DFT results

cubic AlSb, Si substitutional on Al (Si_Al), q = -1, Si relaxed off-site to a vacancy–interstitial-like geometry, no electron–phonon scattering, defect density 1e20 cm⁻³ / r²SCAN + T-matrix and Boltzmann transport (remark: this method missed its lab check on dopants that give free carriers; the defect's scattering is probably a little low) / average inverse relaxation time for phonon-defect scattering at 0.5 THz (force-constant change ΔK only) 0.37 ns⁻¹ / average inverse relaxation time for phonon-defect scattering at 1 THz (force-constant change ΔK only) 38 ns⁻¹ / average inverse relaxation time for phonon-defect scattering at 1.5 THz (force-constant change ΔK only) 64 ns⁻¹ / average inverse relaxation time for phonon-defect scattering at 2 THz (force-constant change ΔK only) 86 ns⁻¹ / average inverse relaxation time for phonon-defect scattering at 3 THz (force-constant change ΔK only) 83 ns⁻¹
bromellite (BeO), C substitutional on Be (C_Be), q = -2, C relaxed off-site to a vacancy–interstitial-like geometry, no electron–phonon scattering, defect density 1e20 cm⁻³ / HSE06 (partly with r²SCAN force constants) + T-matrix and Boltzmann transport (remark: the same calculation in r2SCAN missed its lab check on dopants that give free carriers; the defect's scattering is probably a little low) / average inverse relaxation time for phonon-defect scattering at 3 THz (force-constant change ΔK only) 5.1 ns⁻¹ / average inverse relaxation time for phonon-defect scattering at 4 THz (force-constant change ΔK only) 27 ns⁻¹ / average inverse relaxation time for phonon-defect scattering at 6 THz (force-constant change ΔK only) 240 ns⁻¹ / average inverse relaxation time for phonon-defect scattering at 8 THz (force-constant change ΔK only) 220 ns⁻¹ / average inverse relaxation time for phonon-defect scattering at 12 THz (force-constant change ΔK only) 200 ns⁻¹ / average inverse relaxation time for phonon-defect scattering at 16 THz (force-constant change ΔK only) 200 ns⁻¹
zincblende GaP, Cl substitutional on P (Cl_P), charge q = 0, with off-site relaxation of Cl, n_def = 1×10²⁰ cm⁻³ / PBEsol (partly with r²SCAN force constants) + T-matrix and Boltzmann transport (remark: the same calculation in r2SCAN missed its lab check; rough, as an atom is too loosely held to be harmonic) / average inverse relaxation time for phonon-defect scattering at 0.5 THz (force-constant change ΔK only) 0.19 ns⁻¹ / average inverse relaxation time for phonon-defect scattering at 1 THz (force-constant change ΔK only) 5.0 ns⁻¹ / average inverse relaxation time for phonon-defect scattering at 1.5 THz (force-constant change ΔK only) 120 ns⁻¹ / average inverse relaxation time for phonon-defect scattering at 2 THz (force-constant change ΔK only) 180 ns⁻¹ / average inverse relaxation time for phonon-defect scattering at 3 THz (force-constant change ΔK only) 80 ns⁻¹
rutile SnO2 (P42/mnm, tetragonal), Cr substitutional on Sn (Cr_Sn), neutral defect with 2 unpaired electrons, concentration 1 × 10²⁰ cm⁻³ / HSE06 (partly with r²SCAN force constants) + T-matrix and Boltzmann transport (remark: the same calculation in r2SCAN missed its lab check; leaves out scattering by the defect's spin or reorientation) / average inverse relaxation time for phonon-defect scattering at 1.5 THz (force-constant change ΔK only) 0.53 ns⁻¹ / average inverse relaxation time for phonon-defect scattering at 2 THz (force-constant change ΔK only) 1.6 ns⁻¹ / average inverse relaxation time for phonon-defect scattering at 3 THz (force-constant change ΔK only) 8.1 ns⁻¹ / average inverse relaxation time for phonon-defect scattering at 4 THz (force-constant change ΔK only) 33 ns⁻¹ / average inverse relaxation time for phonon-defect scattering at 6 THz (force-constant change ΔK only) 36 ns⁻¹ / average inverse relaxation time for phonon-defect scattering at 8 THz (force-constant change ΔK only) 85 ns⁻¹
wurtzite ZnO (P63mc), Au on Zn's site, charge +1, Au relaxed off the site, no free-carrier scattering, 1e20 defects/cm³ / PBEsol (partly with r²SCAN force constants) + T-matrix and Boltzmann transport (remark: the same calculation in r2SCAN missed its lab check on dopants that give free carriers; the defect's scattering is probably a little low; the longest shear waves are probably too slow; sensitive to a small gap between the defect's levels) / average inverse relaxation time for phonon-defect scattering at 0.5 THz (force-constant change ΔK only) 0.027 ns⁻¹ / average inverse relaxation time for phonon-defect scattering at 1 THz (force-constant change ΔK only) 0.39 ns⁻¹
ZnInGaO4 (R3m), Y on Zn's site, ordered model, charge +1, no free-carrier scattering, 1e20 defects/cm³ / PBEsol (partly with r²SCAN force constants) + T-matrix and Boltzmann transport (remark: the same calculation in r2SCAN missed its lab check on dopants that give free carriers; the defect's scattering is probably a little low; the real, disordered material conducts heat much less well) / average inverse relaxation time for phonon-defect scattering at 0.5 THz (force-constant change ΔK only) 0.053 ns⁻¹ / average inverse relaxation time for phonon-defect scattering at 1 THz (force-constant change ΔK only) 0.87 ns⁻¹ / average inverse relaxation time for phonon-defect scattering at 1.5 THz (force-constant change ΔK only) 6.8 ns⁻¹
ZB InP, B substitutional on P (B_P), neutral defect with 2 unpaired electrons, concentration 1 × 10²⁰ cm⁻³ / r²SCAN + T-matrix and Boltzmann transport (remark: this method missed its lab check; leaves out scattering by the defect's spin or reorientation; rough, as its electronic state depends on the k-points; sensitive to a small gap between the defect's levels) / average inverse relaxation time for phonon-defect scattering at 0.5 THz (force-constant change ΔK only) 0.99 ns⁻¹ / average inverse relaxation time for phonon-defect scattering at 1 THz (force-constant change ΔK only) 250 ns⁻¹ / average inverse relaxation time for phonon-defect scattering at 1.5 THz (force-constant change ΔK only) 51 ns⁻¹ / average inverse relaxation time for phonon-defect scattering at 2 THz (force-constant change ΔK only) 58 ns⁻¹ / average inverse relaxation time for phonon-defect scattering at 3 THz (force-constant change ΔK only) 52 ns⁻¹
zincblende GeSi (F-43m, cubic), interstitial N atom (N_i), ordered model, q = +1, n_def = 1×10²⁰ cm⁻³, without phonon-carrier scattering / PBEsol (partly with r²SCAN force constants) + T-matrix and Boltzmann transport (remark: the same calculation in r2SCAN missed its lab check on dopants that give free carriers; rough, as its electronic state depends on the k-points; the real, disordered material conducts heat much less well; rough, as an atom is too loosely held to be harmonic; the force constants are rough) / average inverse relaxation time for phonon-defect scattering at 0.5 THz (force-constant change ΔK only) 0.11 ns⁻¹ / average inverse relaxation time for phonon-defect scattering at 1 THz (force-constant change ΔK only) 6.7 ns⁻¹ / average inverse relaxation time for phonon-defect scattering at 1.5 THz (force-constant change ΔK only) 50 ns⁻¹ / average inverse relaxation time for phonon-defect scattering at 2 THz (force-constant change ΔK only) 36 ns⁻¹ / average inverse relaxation time for phonon-defect scattering at 3 THz (force-constant change ΔK only) 71 ns⁻¹ / average inverse relaxation time for phonon-defect scattering at 4 THz (force-constant change ΔK only) 59 ns⁻¹
4H-SiC (P63mc), Ru on Si's site, 4H polytype, hexagonal (h) Si site, charge +1, 1 unpaired electron, no free-carrier scattering, 1e20 defects/cm³ / HSE06 (partly with r²SCAN force constants) + T-matrix and Boltzmann transport (remark: the same calculation in r2SCAN missed its lab check on dopants that give free carriers; the defect's scattering is probably a little low; leaves out scattering by the defect's spin or reorientation; rough, as its electronic state depends on the k-points; the force constants are rough) / average inverse relaxation time for phonon-defect scattering at 2 THz (force-constant change ΔK only) 0.089 ns⁻¹ / average inverse relaxation time for phonon-defect scattering at 3 THz (force-constant change ΔK only) 0.46 ns⁻¹ / average inverse relaxation time for phonon-defect scattering at 4 THz (force-constant change ΔK only) 1.5 ns⁻¹ / average inverse relaxation time for phonon-defect scattering at 6 THz (force-constant change ΔK only) 18 ns⁻¹ / average inverse relaxation time for phonon-defect scattering at 8 THz (force-constant change ΔK only) 100 ns⁻¹ / average inverse relaxation time for phonon-defect scattering at 12 THz (force-constant change ΔK only) 61 ns⁻¹
zincblende GaAs (F-43m, cubic), interstitial Pt atom (Pt_i), electrically neutral, 1x10^20 defects/cc / PBEsol (partly with r²SCAN force constants) + T-matrix and Boltzmann transport (remark: the same calculation in r2SCAN missed its lab check; rough, as an atom is too loosely held to be harmonic) / average inverse relaxation time for phonon-defect scattering at 0.5 THz (force-constant change ΔK only) 0.20 ns⁻¹ / average inverse relaxation time for phonon-defect scattering at 1 THz (force-constant change ΔK only) 59 ns⁻¹ / average inverse relaxation time for phonon-defect scattering at 1.5 THz (force-constant change ΔK only) 39 ns⁻¹ / average inverse relaxation time for phonon-defect scattering at 2 THz (force-constant change ΔK only) 95 ns⁻¹ / average inverse relaxation time for phonon-defect scattering at 3 THz (force-constant change ΔK only) 90 ns⁻¹ / average inverse relaxation time for phonon-defect scattering at 4 THz (force-constant change ΔK only) 55 ns⁻¹
β-Ga2O3 (C2/m, monoclinic), Bi substitutional on Ga (Bi_Ga), neutral defects on octahedrally coordinated Ga sites at 1×10²⁰ cm⁻³ / r²SCAN + T-matrix and Boltzmann transport (remark: this method missed its lab check; the longest shear waves are probably too slow) / average inverse relaxation time for phonon-defect scattering at 1 THz (force-constant change ΔK only) 0.79 ns⁻¹
monoclinic ZrO2 (P21/c, monoclinic), Ge substitutional on Zr (Ge_Zr), electrically neutral, 1x10^20 defects/cc / HSE06 (partly with r²SCAN force constants) + T-matrix and Boltzmann transport (remark: the same calculation in r2SCAN missed its lab check; the host's anharmonic force constants fit less well than usual) / average inverse relaxation time for phonon-defect scattering at 1.5 THz (force-constant change ΔK only) 1.6 ns⁻¹ / average inverse relaxation time for phonon-defect scattering at 2 THz (force-constant change ΔK only) 7.5 ns⁻¹ / average inverse relaxation time for phonon-defect scattering at 3 THz (force-constant change ΔK only) 90 ns⁻¹ / average inverse relaxation time for phonon-defect scattering at 4 THz (force-constant change ΔK only) 87 ns⁻¹ / average inverse relaxation time for phonon-defect scattering at 6 THz (force-constant change ΔK only) 79 ns⁻¹ / average inverse relaxation time for phonon-defect scattering at 8 THz (force-constant change ΔK only) 120 ns⁻¹
zinc-blende GaSb (F-43m), interstitial Zn, neutral, 1e20 defects/cm³ / r²SCAN + T-matrix and Boltzmann transport (remark: this method missed its lab check) / average inverse relaxation time for phonon-defect scattering at 0.5 THz (force-constant change ΔK only) 0.12 ns⁻¹ / average inverse relaxation time for phonon-defect scattering at 1 THz (force-constant change ΔK only) 5.0 ns⁻¹ / average inverse relaxation time for phonon-defect scattering at 1.5 THz (force-constant change ΔK only) 72 ns⁻¹ / average inverse relaxation time for phonon-defect scattering at 2 THz (force-constant change ΔK only) 50 ns⁻¹ / average inverse relaxation time for phonon-defect scattering at 3 THz (force-constant change ΔK only) 11 ns⁻¹
zincblende ZnSe (F-43m, cubic), P substitutional on Se (P_Se), charge -1, defect conc. 1E20 cm-3, w/o free-carrier scattering / r²SCAN + T-matrix and Boltzmann transport (remark: this method missed its lab check on dopants that give free carriers; the defect's scattering is probably a little low) / average inverse relaxation time for phonon-defect scattering at 0.5 THz (force-constant change ΔK only) 0.0014 ns⁻¹ / average inverse relaxation time for phonon-defect scattering at 1 THz (force-constant change ΔK only) 0.052 ns⁻¹ / average inverse relaxation time for phonon-defect scattering at 1.5 THz (force-constant change ΔK only) 1.3 ns⁻¹ / average inverse relaxation time for phonon-defect scattering at 2 THz (force-constant change ΔK only) 12 ns⁻¹ / average inverse relaxation time for phonon-defect scattering at 3 THz (force-constant change ΔK only) 11 ns⁻¹